First-principles data

At the PBEsol level, TiHfZr2 (P4/mmm) (same cell size and shape as ScHfZr2) shows a phonon-limited resistivity at 300 K of 47.1 μΩ cm.
At the rVV10 level, TaB2F8 (C2/m) (same cell size and shape as VB2F8) (remark: without LO-TO splitting) shows a highest zone-center phonon of 1208 cm⁻¹.
At the r2SCAN+D3(BJ) level, Hf2SnPtSe8 (P2/m) shows a volume of 24.8 Å³ per atom.
At the LDA level, InCl2Br (C2/m) shows a volume of 26.5 Å³ per atom.
According to r2SCAN, Ca2YN2 (C2/m) has a density of states within about 0.4 eV of the Fermi level of 0.148 states/eV per atom and a highest zone-centre vibration of the computed cell of 545.5 cm⁻¹.
According to PBEsol, SrAgZn2Sn (Imm2) has a phonon-limited resistivity at 300 K of 20.8 μΩ cm.
According to HSE12s, V2Co3Al (P4/mmm) has a computed band gap of 0.00 eV.
According to HSE06, MgScPtRh (F-43m) has a bulk modulus of 143 GPa.
According to HSE06, AlLuO3 (P-6m2) has a computed band gap of 4.01 eV.
At the rVV10 level, YSeI (Pmmn) (-3% biaxial strain in the (001) plane, other dimensions held) shows an energy relative to the unstrained cell of 20.97 meV/atom and a mean in-plane stress, positive in tension of -3.366 GPa.
According to HSE06, Cd3ZnSe4 (R3m) (under an applied pressure of 3 GPa) (remark: without LO-TO splitting) has a highest zone-center phonon of 236 cm⁻¹.
According to LDA, Ti2CrH2 (I4/mmm) has a volume of 9.4 Å³ per atom.